crystal, symmetry, case, theory, average distance between the defect Si atom and 3 neighboring Si atoms [angstrom]
4H-silicon carbide, P63mc, "Si-on-C antisite defect adjacent to a Si-on-C antisite defect (Si_C–Si_C), 4H host, defect with charge +2 and Cs point-group symmetry", HSE06 at r2SCAN's lattice, 2.185